Q: What does PBE0-D3(BJ)//ωB97X-D3(BJ) give for the gas-phase ligand exchange Ir(CH2CHCHCH2)Cp + AlCl3 → Ir(CH2CHCHCH2)Cl + AlCpCl2 (remark: not checked against measurements)?
A: The transition-state enthalpy at 298 K (relative to the separated reactants, singlet path, step 1 of 2) is 11.9 kJ/mol.

Task: estimate the PBE0-D3(BJ)//ωB97X-D3(BJ) result for the gas-phase ligand exchange Ru(MeCp)2 + Al(CH3)3 → Ru(MeCp)(CH3) + Al(MeCp)(CH3)2 (remark: not checked against measurements; one step's saddle wasn't found in DFT).
Answer: transition-state enthalpy at 298 K (relative to the separated reactants, singlet path, step 1 of 2) 131.8 kJ/mol

Q: What does PBE0-D3(BJ)//ωB97X-D3(BJ) give for the gas-phase protolysis SiH(N(CH3)2)3 + HBr → SiHBr(N(CH3)2)2 + HN(CH3)2 (remark: the same calculation in ωB97M-V missed its lab check on activation energies)?
A: The transition-state enthalpy at 298 K (relative to the separated reactants, singlet path, step 2 of 2) is -26.2 kJ/mol.